Computed values

The reaction O-H* + MoOCl4 → O-MoOCl3* + HCl at a full inhibitor layer of ethanol (bound by EtOH + OH* → C2H5O* + H2O; 3.4 per nm²) on a-SiO2 slab with 4.1 surface OH per nm² (1.45 nm² slab cell, gas phase at 10 Pa) was studied in transition-state theory on rev-vdW-DF2//r2SCAN+rVV10 (remark: not checked against measurements; one patch of a glass that a learned potential made; the slab has a lower form; with estimated vibrations), where its log10 of the forward rate constant from the adsorbed state (s⁻¹) at 400 °C equals -1.1.